| crystal | symmetry | case | theory | result |
|---|---|---|---|---|
| zirconium vanadium carbide ZrV<sub>2</sub>C<sub>2</sub> | Immm | with the lattice vectors of TiV<sub>2</sub>C<sub>2</sub> | DFT-LDA | DOS near E<sub>F</sub> (about ±0.2 eV) 0.389 states/eV per atom |
| B3 C1 Mo6 | Amm2 | - | r2SCAN+SOC | DOS near E<sub>F</sub> (about ±0.2 eV) 0.475 states/eV per atom |
| tantalum copper arsenide Ta<sub>2</sub>CuAs<sub>4</sub> | P-4m2 | with the lattice vectors of Zr<sub>2</sub>CuAs<sub>4</sub> | TASK | DOS near E<sub>F</sub> (about ±0.2 eV) 0.338 states/eV per atom |
| Mg<sub>2</sub>HfZn<sub>3</sub> intermetallic | P4/mmm | - | DFT (r2SCAN) | DOS near E<sub>F</sub> (about ±0.2 eV) 0.358 states/eV per atom; directionally averaged bare plasma frequency 4.813 eV; basal-plane Drude plasma energy ħω_p 5.155 eV; intraband plasma energy for polarisation parallel to the c axis 4.042 eV; directionally averaged resistivity–mean free path product 15.30 10⁻¹⁶ Ω m²; basal-plane ρλ 13.75 10⁻¹⁶ Ω m² |
| V<sub>5</sub>Ni intermetallic | Cmmm | - | DFT (r2SCAN) | DOS near E<sub>F</sub> (about ±0.2 eV) 1.084 states/eV per atom |
| NiSn | P63/mmc | +1.5% uniaxial strain along [0001] | DFT-LDA | DOS near E<sub>F</sub> (about ±0.2 eV) 0.509 states/eV per atom; average v<sub>F</sub> 7.117 10⁵ m/s; E<sub>strained</sub> − E<sub>unstrained</sub> 1.482 meV/atom; σ (uniaxial, tension positive) 2.045 GPa |
| Cu<sub>2</sub>Zn<sub>3</sub> intermetallic | R-3m | - | hybrid DFT (HSE06) | DOS near E<sub>F</sub> (about ±0.2 eV) 0.179 states/eV per atom |
| SrMgZn<sub>2</sub> intermetallic | R-3m | - | DFT (r2SCAN) | DOS near E<sub>F</sub> (about ±0.2 eV) 0.515 states/eV per atom; average v<sub>F</sub> 5.862 10⁵ m/s; directionally averaged bare plasma frequency 5.213 eV; basal-plane Drude plasma energy ħω_p 5.803 eV; intraband plasma energy for polarisation parallel to the c axis 3.763 eV; directionally averaged resistivity–mean free path product 13.63 10⁻¹⁶ Ω m² |
| As1 Se1 Tl1 Zn1 | R3m | - | DFT (PBEsol) | DOS near E<sub>F</sub> (about ±0.2 eV) 0.033 states/eV per atom; Hill shear modulus 21.91 GPa; Hill-averaged Young's modulus 57.66 GPa; second-order elastic constant C<sub>11</sub> 87.20 GPa; second-order elastic constant C<sub>12</sub> 38.17 GPa; second-order elastic constant C<sub>13</sub> 31.46 GPa |
| Ru<sub>2</sub>Pt<sub>3</sub> intermetallic | R-3m | +0.8% isotropic strain within the (0001) plane | DFT (PBEsol) | DOS near E<sub>F</sub> (about ±0.2 eV) 1.075 states/eV per atom; E<sub>strained</sub> − E<sub>unstrained</sub> 3.601 meV/atom; direction-averaged in-plane stress σ<sub>ip</sub> (positive for tension) 4.801 GPa |
| Ag1 Sc1 Si1 Sn1 | Pmmm | - | LAK | DOS near E<sub>F</sub> (about ±0.2 eV) 0.412 states/eV per atom; average v<sub>F</sub> 6.897 10⁵ m/s |
| LiPdGa<sub>2</sub> intermetallic | Fm-3m | - | WC | DOS near E<sub>F</sub> (about ±0.2 eV) 0.243 states/eV per atom; average v<sub>F</sub> 10.31 10⁵ m/s |